Calculated properties

At the r2SCAN meta-GGA level, GePdSb (#14) shows a density of states at the Fermi level with spin-orbit coupling of 0.12 per eV per atom.